Computed values

Calculations on Mg3Pb3Cu4In4 in Cm (Cm site ordering, fraction of unlike pairs = 38%) with optPBE-vdW (remark: doubtful: it includes the strain energy of another functional's geometry) yield an energy relative to the C2/m order with 100% unlike pairs of -4.941 meV/atom. Calculations on K4CdZnSn2 in C2/m (C2/m site ordering, fraction of unlike pairs = 33%) with vdW-DF-C09 (remark: doubtful: it includes the strain energy of another functional's geometry) yield an energy relative to the C2/m order with 100% unlike pairs of 0.273 meV/atom. With r²SCAN, we obtain for RhCuF6 in Cm (remark: doubtful: it includes the strain energy of another functional's geometry) an energy relative to the C2/m order with 100% unlike pairs of 28.41 meV/atom.